Task: estimate the ωB97X-D3(BJ) result for the homogeneous gas reaction WF<sub>6</sub> + GeH<sub>2</sub> → W(GeH<sub>2</sub>F)F<sub>5</sub> (bond insertion).
Answer: ΔS<sub>TS</sub> (298 K, 1 bar, singlet, step 1 of 2, vs. separated reactants) -128.2 J/(mol K) and zero-point part of the activation enthalpy with respect to the separated reactants in step 1 of the 2-step singlet mechanism 6.7 kJ mol⁻¹

Q: What does ωB97X-D3(BJ) give for the gas-phase reaction Ru(C2H5)Cp(CO)2 + Si(O)(OSiH3)2 → Ru(OSi(OSiH3)2(CH2CH3))Cp(CO)2 (second reactant: a molecular model of a silanone, which is an Si=O; surface modeled: silica)?
A: The ΔS<sub>TS</sub> (298 K, 1 bar, singlet, step 1 of 2, vs. separated reactants) is -214.4 J/(mol K) and the zero-point part of the activation enthalpy with respect to the separated reactants in step 1 of the 2-step singlet mechanism is 2.9 kJ mol⁻¹.